DFT results

Crystal; Symmetry; Method; Plasma frequency ωp [eV]; Fermi velocity vF (rms) [×10⁵ m/s]; Figure of merit ρ0λ [×10⁻¹⁶ Ω m²]; Minimum plasma frequency [eV]; ħω_p (max) [eV]; ρλ product along the best axis [×10⁻¹⁶ Ω m²]
ScTi₃Cu₂; P4mm, tetragonal; r2SCAN meta-GGA; 3.20; 2.98; 15.5; 1.57; 3.76; 11.1
Y₅NiCu₄; P4/mmm, tetragonal; r2SCAN meta-GGA; 4.72; 5.30; 12.1; 3.84; 5.11; 10.4
LaPd2Bi; Pmmn; r2SCAN meta-GGA; 2.89; 6.14; 38.4; 1.90; 3.38; 28.3
SrYSi2; Amm2; r2SCAN meta-GGA; 2.28; 3.31; 35.6; 1.04; 3.64; 14.9
Mg3Ag4; R-3; r2SCAN meta-GGA; 7.64; 12.0; 10.5; 7.63; 7.67; 10.5
Zr4AgSi4; C2/m; r2SCAN meta-GGA; 2.99; 4.10; 23.8; 2.86; 3.15; 21.3
MnNi5Ge; P4/mmm; r2SCAN meta-GGA; 4.81; 3.94; 10.5; 4.68; 5.06; 9.40
TiNiRhPd; Pmmm, orthorhombic; r2SCAN meta-GGA; 4.00; 4.22; 14.3; 3.57; 4.34; 12.2
SrLa3Au2; Pmc21; r2SCAN meta-GGA; 2.27; 2.39; 24.9; 2.04; 2.50; 19.7
Th₂ZrB₆C₃; P6/mmm, hexagonal; r2SCAN meta-GGA; 3.16; 3.95; 22.1; 2.96; 3.53; 18.7
Ba₃Pd₈Ag; R3m, rhombohedral; r2SCAN meta-GGA; 2.47; 3.09; 26.4; 2.28; 2.56; 25.4
Ca2Pd2Al; Fdd2; r2SCAN meta-GGA; 2.57; 3.47; 29.4; 1.84; 3.35; 18.6
ZrIr₆Si₄; P6̄m2, hexagonal; r2SCAN meta-GGA; 2.55; 2.71; 23.3; 2.37; 2.89; 21.9
Ti2AlN; P63/mmc; r2SCAN meta-GGA; 3.96; 4.15; 13.7; 3.54; 4.15; 13.5
Ni₃Ge₂S₂; R3̄m, rhombohedral; r2SCAN meta-GGA; 3.11; 2.98; 17.4; 2.88; 3.22; 16.1
Na₂Ag₃Zn; R3̄m, rhombohedral; r2SCAN meta-GGA; 4.77; 8.14; 18.6; 4.59; 5.11; 16.2